Relaxed structures from a DFT study of interstitial O at the perfect basal screw dislocation in GaN (P63mc)

They can include metastable forms and reference structures, such as a clean host or a free molecule. Learned potentials proposed many of the starting structures, and made any amorphous part.

The defect in the perfect supercell (Ga288N288O, charge +2, net moment 1.4 μB), relaxed in r2SCAN:
577
Lattice="16.5425 -15.5511 0 16.5425 15.5511 0 0 0 12.7345" pbc="T T T"
N 18.387 -13.623 0.008
Ga 14.666 -12.994 0.012
N 14.617 -11.029 0.043
N 20.311 -11.009 0.037
Ga 12.785 -10.374 0.033
N 12.86 -8.423 0.003
N 18.416 -8.353 0.041
N 23.902 -8.419 0.004
Ga 9.183 -7.78 0.004
Ga 14.697 -7.772 0.015
Ga 20.262 -7.739 0.01
N 9.189 -5.828 0.003
N 14.705 -5.831 0.001
N 20.231 -5.802 0.002
N 25.734 -5.829 0.003
Ga 7.351 -5.189 0.002
Ga 12.862 -5.188 0.002
Ga 18.382 -5.187 0.001
Ga 23.899 -5.185 0.003
N 7.352 -3.236 0.003
N 12.867 -3.238 0.002
N 18.379 -3.237 0.001
N 23.891 -3.234 0.003
N 29.397 -3.247 0.004
Ga 3.682 -2.608 0.003
Ga 9.191 -2.599 0.003
Ga 14.703 -2.596 0.001
Ga 20.217 -2.592 0.004
Ga 25.729 -2.599 0.004
N 3.685 -0.652 0.003
N 31.221 -0.675 0.024
N 9.192 -0.646 0.002
N 14.704 -0.645 0.001
N 20.214 -0.642 0.003
N 25.724 -0.646 0.003
Ga 1.852 -0.049 0.027
Ga 7.356 -0.008 0.002
Ga 12.866 -0.006 0.001
Ga 18.377 -0.003 0.002
Ga 23.887 -0.004 0.003
Ga 29.385 -0.02 0.008
N 7.356 1.946 0.002
N 12.868 1.946 0.002
N 18.376 1.949 0.003
N 23.883 1.948 0.004
N 29.377 1.935 0.008
Ga 3.691 2.586 0.002
Ga 9.197 2.584 0.003
Ga 14.705 2.586 0.003
Ga 20.213 2.588 0.003
Ga 25.719 2.584 0.005
N 9.205 4.536 0.002
N 14.707 4.539 0.002
N 20.214 4.541 0.003
N 25.718 4.538 0.006
Ga 7.374 5.179 0.004
Ga 12.871 5.176 0.001
Ga 18.377 5.18 0.002
Ga 23.881 5.179 0.004
N 12.868 7.129 0.002
N 18.379 7.133 0.002
N 23.889 7.131 0.003
Ga 9.199 7.77 0.003
Ga 14.705 7.768 0.003
Ga 20.216 7.771 0.003
N 14.703 9.722 0.002
N 20.217 9.725 0.003
Ga 12.861 10.352 0.002
Ga 18.379 10.361 0.002
N 18.379 12.319 0.003
Ga 14.691 12.927 0.014
Ga 18.553 -10.264 0.192
N 15.62 -13.605 1.589
Ga 17.456 -12.966 1.589
N 11.909 -11.02 1.618
N 17.467 -11.005 1.587
Ga 15.615 -10.367 1.589
Ga 21.205 -10.366 1.63
N 10.102 -8.42 1.596
N 15.628 -8.418 1.592
N 21.156 -8.413 1.602
Ga 11.938 -7.778 1.599
Ga 22.995 -7.773 1.6
Ga 17.457 -7.746 1.618
N 6.432 -5.828 1.594
N 11.946 -5.829 1.594
N 17.458 -5.808 1.6
N 22.98 -5.823 1.595
Ga 10.106 -5.189 1.594
Ga 15.618 -5.18 1.596
Ga 21.145 -5.175 1.601
Ga 26.652 -5.191 1.595
N 4.596 -3.237 1.596
N 10.11 -3.238 1.594
N 15.621 -3.233 1.594
N 21.137 -3.228 1.597
N 26.646 -3.239 1.595
Ga 6.435 -2.599 1.595
Ga 11.947 -2.598 1.595
Ga 17.46 -2.595 1.594
Ga 22.975 -2.593 1.596
Ga 28.482 -2.604 1.598
N 0.911 -0.653 1.603
N 28.476 -0.65 1.601
N 6.436 -0.645 1.595
N 11.949 -0.647 1.593
N 17.459 -0.644 1.593
N 22.97 -0.642 1.595
Ga 4.602 -0.009 1.598
Ga 10.111 -0.008 1.594
Ga 15.622 -0.005 1.593
Ga 21.132 -0.002 1.594
Ga 26.638 -0.01 1.597
Ga 32.158 -0.016 1.596
N 4.598 1.946 1.595
N 10.113 1.944 1.594
N 15.622 1.947 1.594
N 21.13 1.949 1.595
N 26.634 1.943 1.598
Ga 6.444 2.581 1.597
Ga 11.951 2.584 1.594
Ga 17.459 2.588 1.595
Ga 22.967 2.588 1.596
Ga 28.466 2.577 1.603
N 6.475 4.534 1.606
N 11.955 4.537 1.594
N 17.46 4.54 1.594
N 22.967 4.54 1.596
Ga 10.12 5.176 1.594
Ga 15.624 5.178 1.593
Ga 21.13 5.18 1.594
Ga 26.621 5.178 1.605
N 10.114 7.129 1.595
N 15.624 7.131 1.594
N 21.134 7.133 1.595
Ga 11.951 7.767 1.595
Ga 17.462 7.77 1.595
Ga 22.971 7.771 1.596
N 11.946 9.719 1.596
N 17.462 9.723 1.594
Ga 15.622 10.353 1.597
Ga 21.137 10.36 1.595
N 15.621 12.305 1.6
Ga 17.457 12.941 1.6
N 18.378 -13.599 3.18
Ga 14.697 -12.968 3.187
N 14.704 -11.013 3.182
N 20.225 -11.008 3.187
Ga 12.858 -10.376 3.189
Ga 18.385 -10.369 3.206
N 12.864 -8.423 3.185
N 18.384 -8.418 3.189
N 23.906 -8.42 3.19
Ga 9.184 -7.78 3.189
Ga 14.699 -7.78 3.189
Ga 20.226 -7.773 3.189
N 9.189 -5.828 3.186
N 14.703 -5.83 3.186
N 20.219 -5.823 3.186
N 25.734 -5.828 3.187
Ga 7.351 -5.189 3.186
Ga 12.864 -5.189 3.187
Ga 18.383 -5.176 3.19
Ga 23.898 -5.186 3.188
N 7.353 -3.237 3.186
N 12.866 -3.238 3.186
N 18.38 -3.229 3.187
N 23.891 -3.235 3.187
N 29.406 -3.239 3.187
Ga 3.676 -2.599 3.187
Ga 9.191 -2.599 3.187
Ga 14.702 -2.595 3.187
Ga 20.217 -2.589 3.188
Ga 25.729 -2.598 3.188
N 3.674 -0.643 3.186
N 9.193 -0.647 3.186
N 14.704 -0.644 3.186
N 20.214 -0.64 3.186
N 25.723 -0.646 3.189
N 31.241 -0.646 3.188
Ga 1.837 -0.007 3.189
Ga 7.357 -0.009 3.187
Ga 12.866 -0.006 3.185
Ga 18.376 -0.002 3.185
Ga 23.886 -0.005 3.187
Ga 29.401 -0.01 3.187
N 7.357 1.944 3.188
N 12.868 1.945 3.185
N 18.376 1.949 3.186
N 23.884 1.947 3.188
N 29.404 1.945 3.186
Ga 3.679 2.586 3.186
Ga 9.198 2.583 3.187
Ga 14.705 2.586 3.186
Ga 20.212 2.589 3.186
Ga 25.719 2.585 3.19
N 9.209 4.536 3.19
N 14.708 4.538 3.185
N 20.213 4.541 3.186
N 25.715 4.537 3.194
Ga 7.38 5.179 3.196
Ga 12.873 5.176 3.184
Ga 18.377 5.179 3.185
Ga 23.88 5.179 3.19
N 12.87 7.129 3.186
N 18.378 7.132 3.186
N 23.889 7.132 3.187
Ga 9.2 7.771 3.188
Ga 14.706 7.768 3.187
Ga 20.216 7.771 3.187
N 14.704 9.72 3.187
N 20.218 9.723 3.187
Ga 12.866 10.359 3.186
Ga 18.38 10.359 3.187
N 18.38 12.314 3.188
Ga 14.7 12.95 3.188
N 15.62 -13.604 4.778
Ga 17.458 -12.972 4.778
N 11.942 -11.015 4.778
N 17.456 -11.016 4.778
Ga 15.616 -10.373 4.778
Ga 21.15 -10.37 4.777
N 10.106 -8.422 4.778
N 15.624 -8.421 4.778
N 21.144 -8.418 4.778
Ga 11.942 -7.783 4.778
Ga 17.461 -7.774 4.778
Ga 22.984 -7.778 4.778
N 6.431 -5.827 4.778
N 11.946 -5.831 4.778
N 17.462 -5.824 4.778
N 22.976 -5.826 4.777
Ga 10.108 -5.19 4.777
Ga 15.622 -5.186 4.777
Ga 21.14 -5.184 4.777
Ga 26.654 -5.189 4.777
N 4.595 -3.235 4.778
N 10.11 -3.238 4.778
N 15.622 -3.236 4.778
N 21.135 -3.233 4.778
N 26.649 -3.237 4.778
Ga 6.434 -2.599 4.778
Ga 11.947 -2.598 4.778
Ga 17.459 -2.59 4.778
Ga 22.973 -2.594 4.778
Ga 28.486 -2.6 4.778
N 0.916 -0.642 4.778
N 6.433 -0.646 4.777
N 11.949 -0.647 4.777
N 17.458 -0.641 4.778
N 22.968 -0.643 4.778
N 28.483 -0.646 4.778
Ga 4.597 -0.007 4.777
Ga 10.112 -0.009 4.777
Ga 15.621 -0.003 4.777
Ga 21.131 -0.001 4.777
Ga 26.644 -0.008 4.778
Ga 32.16 -0.009 4.778
N 4.596 1.949 4.777
N 10.115 1.943 4.777
N 15.622 1.948 4.778
N 21.129 1.95 4.778
N 26.645 1.946 4.778
Ga 6.439 2.584 4.777
Ga 11.952 2.584 4.778
Ga 17.459 2.588 4.779
Ga 22.965 2.588 4.779
Ga 28.481 2.583 4.778
N 6.442 4.539 4.777
N 11.96 4.536 4.777
N 17.461 4.54 4.778
N 22.962 4.54 4.778
Ga 10.127 5.177 4.777
Ga 15.624 5.177 4.777
Ga 21.128 5.18 4.778
Ga 26.642 5.177 4.778
N 10.118 7.13 4.777
N 15.624 7.13 4.778
N 21.133 7.132 4.778
Ga 11.954 7.769 4.778
Ga 17.461 7.769 4.779
Ga 22.97 7.772 4.779
N 11.948 9.722 4.777
N 17.46 9.723 4.778
Ga 15.623 10.36 4.777
Ga 21.137 10.362 4.777
N 15.622 12.314 4.778
Ga 17.46 12.952 4.778
Ga 18.385 -10.369 6.349
N 18.378 -13.599 6.375
Ga 14.697 -12.968 6.37
N 14.704 -11.013 6.374
N 20.224 -11.008 6.368
Ga 12.857 -10.376 6.367
N 12.864 -8.423 6.371
N 18.384 -8.418 6.366
N 23.906 -8.42 6.365
Ga 9.184 -7.78 6.369
Ga 14.699 -7.78 6.367
Ga 20.226 -7.773 6.367
N 9.189 -5.828 6.369
N 14.703 -5.83 6.37
N 20.219 -5.823 6.37
N 25.735 -5.828 6.368
Ga 7.351 -5.189 6.369
Ga 12.864 -5.189 6.368
Ga 18.383 -5.175 6.365
Ga 23.898 -5.186 6.367
N 7.353 -3.237 6.369
N 12.866 -3.238 6.37
N 18.38 -3.228 6.368
N 23.891 -3.235 6.369
N 29.406 -3.239 6.369
Ga 3.676 -2.599 6.369
Ga 9.191 -2.599 6.37
Ga 14.703 -2.595 6.369
Ga 20.218 -2.589 6.368
Ga 25.729 -2.598 6.369
N 3.674 -0.643 6.369
N 9.193 -0.647 6.369
N 14.704 -0.644 6.369
N 20.214 -0.64 6.369
N 25.723 -0.646 6.367
N 31.241 -0.646 6.368
Ga 1.837 -0.007 6.366
Ga 7.357 -0.009 6.367
Ga 12.867 -0.006 6.369
Ga 18.376 -0.003 6.37
Ga 23.886 -0.005 6.368
Ga 29.401 -0.01 6.368
N 7.358 1.944 6.367
N 12.868 1.945 6.37
N 18.376 1.949 6.37
N 23.883 1.947 6.368
N 29.404 1.945 6.37
Ga 3.679 2.586 6.369
Ga 9.198 2.583 6.368
Ga 14.705 2.586 6.371
Ga 20.212 2.589 6.371
Ga 25.719 2.584 6.367
N 9.208 4.536 6.365
N 14.709 4.538 6.37
N 20.213 4.541 6.37
N 25.715 4.537 6.363
Ga 7.38 5.179 6.358
Ga 12.873 5.176 6.369
Ga 18.377 5.179 6.369
Ga 23.88 5.179 6.366
N 12.87 7.129 6.369
N 18.378 7.132 6.37
N 23.889 7.132 6.369
Ga 9.201 7.771 6.367
Ga 14.706 7.768 6.369
Ga 20.216 7.771 6.37
N 14.704 9.72 6.368
N 20.218 9.723 6.369
Ga 12.866 10.359 6.368
Ga 18.38 10.359 6.368
N 18.38 12.314 6.367
Ga 14.7 12.95 6.368
N 11.909 -11.02 7.938
Ga 21.204 -10.365 7.925
Ga 17.457 -7.745 7.938
N 6.474 4.534 7.948
N 15.62 -13.605 7.967
Ga 17.456 -12.966 7.967
N 17.466 -11.005 7.968
Ga 15.615 -10.367 7.966
N 10.102 -8.42 7.961
N 15.628 -8.418 7.963
N 21.156 -8.413 7.953
Ga 11.938 -7.778 7.958
Ga 22.995 -7.773 7.955
N 6.432 -5.828 7.961
N 11.946 -5.829 7.961
N 17.458 -5.807 7.955
N 22.98 -5.823 7.959
Ga 10.106 -5.189 7.961
Ga 15.618 -5.179 7.959
Ga 21.145 -5.174 7.954
Ga 26.652 -5.191 7.96
N 4.596 -3.237 7.959
N 10.11 -3.238 7.962
N 15.621 -3.232 7.962
N 21.137 -3.227 7.959
N 26.646 -3.239 7.96
Ga 6.435 -2.599 7.961
Ga 11.947 -2.598 7.962
Ga 17.46 -2.595 7.963
Ga 22.975 -2.592 7.961
Ga 28.482 -2.604 7.959
N 0.911 -0.653 7.953
N 28.476 -0.65 7.955
N 6.436 -0.645 7.96
N 11.949 -0.647 7.961
N 17.459 -0.644 7.962
N 22.97 -0.642 7.961
Ga 4.602 -0.009 7.956
Ga 10.111 -0.008 7.96
Ga 15.622 -0.005 7.961
Ga 21.132 -0.002 7.961
Ga 26.638 -0.01 7.958
Ga 32.158 -0.016 7.959
N 4.598 1.946 7.96
N 10.113 1.945 7.96
N 15.622 1.947 7.962
N 21.13 1.949 7.962
N 26.634 1.943 7.958
Ga 6.444 2.581 7.958
Ga 11.951 2.584 7.961
Ga 17.459 2.588 7.963
Ga 22.967 2.588 7.961
Ga 28.466 2.577 7.953
N 11.955 4.537 7.96
N 17.461 4.54 7.962
N 22.967 4.54 7.96
Ga 10.12 5.176 7.959
Ga 15.624 5.178 7.961
Ga 21.13 5.18 7.961
Ga 26.621 5.178 7.951
N 10.114 7.129 7.96
N 15.624 7.131 7.962
N 21.134 7.133 7.962
Ga 11.951 7.767 7.96
Ga 17.462 7.77 7.962
Ga 22.971 7.771 7.962
N 11.946 9.719 7.959
N 17.462 9.723 7.961
Ga 15.622 10.353 7.958
Ga 21.137 10.36 7.96
N 15.621 12.305 7.956
Ga 17.457 12.941 7.956
Ga 18.551 -10.261 9.363
N 18.387 -13.623 9.548
Ga 14.666 -12.994 9.544
N 14.617 -11.029 9.513
N 20.308 -11.009 9.519
Ga 12.785 -10.374 9.523
N 18.416 -8.35 9.514
Ga 14.697 -7.772 9.541
Ga 20.263 -7.738 9.545
N 31.221 -0.675 9.531
Ga 1.851 -0.049 9.528
Ga 29.385 -0.02 9.547
N 29.377 1.935 9.548
Ga 7.374 5.179 9.549
Ga 14.691 12.927 9.542
N 12.86 -8.422 9.553
N 23.902 -8.419 9.551
Ga 9.183 -7.78 9.553
N 9.189 -5.828 9.553
N 14.705 -5.831 9.555
N 20.231 -5.802 9.553
N 25.734 -5.829 9.552
Ga 7.35 -5.189 9.553
Ga 12.862 -5.188 9.554
Ga 18.383 -5.187 9.554
Ga 23.899 -5.185 9.552
N 7.352 -3.236 9.553
N 12.867 -3.238 9.554
N 18.379 -3.237 9.555
N 23.891 -3.234 9.553
N 29.397 -3.247 9.552
Ga 3.682 -2.608 9.553
Ga 9.191 -2.599 9.553
Ga 14.703 -2.595 9.555
Ga 20.217 -2.592 9.553
Ga 25.729 -2.599 9.553
N 3.685 -0.652 9.552
N 9.192 -0.646 9.553
N 14.704 -0.645 9.554
N 20.214 -0.641 9.553
N 25.724 -0.646 9.552
Ga 7.356 -0.008 9.552
Ga 12.866 -0.006 9.553
Ga 18.377 -0.002 9.553
Ga 23.887 -0.004 9.552
N 7.356 1.946 9.552
N 12.868 1.946 9.553
N 18.377 1.949 9.554
N 23.883 1.948 9.553
Ga 3.69 2.586 9.553
Ga 9.197 2.584 9.552
Ga 14.705 2.586 9.554
Ga 20.214 2.588 9.554
Ga 25.719 2.584 9.552
N 9.204 4.536 9.552
N 14.707 4.539 9.553
N 20.214 4.541 9.554
N 25.718 4.538 9.55
Ga 12.871 5.176 9.552
Ga 18.377 5.18 9.553
Ga 23.881 5.179 9.552
N 12.868 7.129 9.553
N 18.379 7.133 9.554
N 23.889 7.131 9.553
Ga 9.199 7.77 9.552
Ga 14.705 7.768 9.554
Ga 20.216 7.771 9.554
N 14.703 9.722 9.553
N 20.217 9.725 9.553
Ga 12.861 10.352 9.552
Ga 18.379 10.361 9.553
N 18.379 12.319 9.553
N 15.523 -13.709 11.145
Ga 17.39 -13.341 11.145
O 16.868 -11.469 11.146
N 11.92 -11.016 11.146
N 17.968 -10.683 11.145
Ga 21.178 -10.36 11.144
Ga 15.284 -10.334 11.145
N 15.627 -8.452 11.145
N 10.102 -8.421 11.146
N 21.147 -8.409 11.145
Ga 11.936 -7.779 11.146
Ga 17.485 -7.802 11.145
Ga 22.994 -7.775 11.145
N 6.433 -5.828 11.145
N 11.945 -5.83 11.145
N 17.462 -5.847 11.145
N 22.981 -5.824 11.145
Ga 10.106 -5.189 11.145
Ga 15.627 -5.189 11.145
Ga 21.15 -5.167 11.145
Ga 26.651 -5.192 11.144
N 4.597 -3.239 11.145
N 10.109 -3.237 11.145
N 15.624 -3.24 11.145
N 21.138 -3.223 11.145
N 26.645 -3.24 11.145
Ga 6.436 -2.599 11.145
Ga 11.947 -2.598 11.145
Ga 17.461 -2.594 11.146
Ga 22.977 -2.59 11.145
Ga 28.482 -2.607 11.145
N 28.478 -0.653 11.145
N 0.907 -0.629 11.145
N 6.435 -0.644 11.144
N 11.948 -0.647 11.145
N 17.459 -0.643 11.145
N 22.971 -0.64 11.145
Ga 32.1 -0.099 11.145
Ga 4.601 -0.008 11.144
Ga 10.111 -0.008 11.144
Ga 15.622 -0.004 11.144
Ga 21.132 -0.003 11.145
Ga 26.639 -0.01 11.145
N 10.112 1.945 11.144
N 15.622 1.948 11.145
N 21.13 1.949 11.146
N 26.633 1.943 11.146
N 4.598 1.951 11.145
Ga 6.445 2.586 11.145
Ga 11.951 2.585 11.145
Ga 17.459 2.588 11.146
Ga 22.967 2.587 11.146
Ga 28.466 2.577 11.146
N 6.459 4.54 11.144
N 11.954 4.537 11.144
N 17.461 4.54 11.145
N 22.967 4.54 11.146
Ga 10.12 5.176 11.144
Ga 15.624 5.178 11.144
Ga 21.13 5.18 11.145
Ga 26.623 5.177 11.146
N 10.113 7.128 11.145
N 15.624 7.131 11.145
N 21.134 7.133 11.146
Ga 11.95 7.766 11.145
Ga 17.461 7.771 11.146
Ga 22.972 7.77 11.146
N 11.945 9.717 11.145
N 17.46 9.725 11.145
Ga 15.621 10.358 11.145
Ga 21.138 10.358 11.145
N 15.617 12.316 11.145
Ga 17.458 12.947 11.145
